Computed values

crystal  space group  system  method  surface energy γ [J m⁻²]
MnNbAs<sub>2</sub>(10-10) slab  P-3m1  9.3-Å-thick slab  PET-OMat-S (machine-learned potential)  0.95
WGeSi(110) slab  I4mm  4.6-Å-thick slab  DFT-PBE  1.87